When an isolated sheet of CrTe2 is calculated with DFT-LDA, the calculated bandgap energy is 0.00 eV.
When ZnIn2Se4 (P-42m) is calculated with PET-OMat-S (machine-learned potential), the G_Hill is 18.17 GPa, the Hill-averaged Young's modulus is 46.28 GPa, the C11 is 48.75 GPa, the C12 is 26.43 GPa, the C13 is 27.31 GPa and the C33 is 47.07 GPa.
We ran DFT (PBEsol) on Y4PdAu2Zn (#166) (+2% uniaxial strain parallel to [11-20]) and found that its calculated bandgap energy is 0.00 eV.
When B1 CdSe is calculated with r2SCAN+D3(BJ), the B0 is 75 GPa. In the lab, CdSe (Fm-3m) shows a bulk modulus of 74 GPa (6-coordinate, high-pressure phase).
When Hf2RuPdP2 (#122) is calculated with GW (G0W0 from r2SCAN), the calculated direct gap Eg,dir is 1.060 eV.
When Sc3YN2 (#194) (-2.4% biaxial strain parallel to (0001)) is calculated with r2SCAN meta-GGA, the near-Fermi-level density of states (DOS, window half-width ≈ 0.4 eV) is 0.671 states/eV per atom, the E_strain is 17.63 meV per atom and the mean biaxial stress (tension positive) is -7.277 GPa.
We ran RPA@r2SCAN on SrLiSn (#187) and found that its formation enthalpy is -0.59 eV/atom.
We ran r2SCAN meta-GGA on WMo3VC5 (#38) (+2% uniaxial strain parallel to [001]) and found that its cell volume per atom is 10.3 Å3/atom.
We ran DD-r2SCANH on GaAl4N5 (#82) (+3% strain along the [110] axis, no transverse cell relaxation) and found that its calculated bandgap energy is 5.19 eV.
We ran r2SCAN meta-GGA on Ta2CrFeRu2 (#12) (remark: doubtful) and found that its near-Fermi-level density of states (DOS, window half-width ≈ 0.2 eV) is 0.981 states/eV per atom, its spin polarisation in the vicinity of the Fermi level is -21.20 % and its maximum site-projected spin moment is 2.486 μ_B.
We ran rVV10 on Zr2S3Se (#42) and found that its B0 is 93 GPa.
We ran optPBE-vdW on InAu2Al2P5 (#20) and found that its calculated bandgap energy is 0.00 eV.
When Mg3Cu4Al (#139) is calculated with BLYP, the near-Fermi-level density of states (DOS, window half-width ≈ 0.2 eV) is 0.235 states/eV per atom.
We ran rev-vdW-DF2 on Ti2WGe2 (#127) (remark: without LO-TO splitting) and found that its highest Γ-point phonon frequency is 334 1/cm.
When Mg3ZnO4 (#47) (-1% biaxial strain parallel to (100)) is calculated with rigid-ion Morse (force field), the E_strain is 2.096 meV per atom and the mean biaxial stress (tension positive) is -3.615 GPa.
When Ga4Al3As7 (R3) is calculated with r2SCAN meta-GGA, the calculated direct gap Eg,dir is 1.645 eV.
When Cr4Zn2CAs (P-3m1) is calculated with DFT (PBEsol), the net spin moment is 0.09 μ_B/atom.
We ran SCAN+rVV10 on BaMg2LaFe (#123) (ordered P4/mmm structure) and found that its near-Fermi-level density of states (DOS, window half-width ≈ 0.4 eV) is 0.810 states/eV per atom.
We ran DFT (PBEsol) on Sr2CoPd3Ga4 (P-4m2) and found that its formation enthalpy is -0.58 eV/atom.
When NbFeNi (#28) is calculated with MACE-MPA-0 (machine-learned potential), the G_Hill is 65.83 GPa, the Hill-averaged Young's modulus is 175.3 GPa, the Voigt-Reuss-Hill Poisson ratio ν_VRH is 0.331, the longitudinal wave velocity of the polycrystalline aggregate is 5.485 km/s, the isotropic aggregate VS is 2.756 km/s and the elastic-constant Debye temperature TD is 388.9 K.
We ran r2SCAN meta-GGA on Ca2MgHgBi4 (#119) and found that its cell volume per atom is 29.5 Å3/atom.
We ran HSE06 hybrid DFT on Al5As4Sb (#82) (+2.25% strain along the [001] axis, no transverse cell relaxation) and found that its effective mass of electrons is 0.32 m₀.
When C8H7PO2 (#4) is calculated with HSE06+D3(BJ), the effective mass of electrons is 4.04 m₀.
When ZrB12 (#225) (-1% biaxial strain parallel to (001)) is calculated with OFR2, the near-Fermi-level density of states (DOS, window half-width ≈ 0.4 eV) is 0.100 states/eV per atom, the E_strain is 2.694 meV per atom and the mean biaxial stress (tension positive) is -5.250 GPa.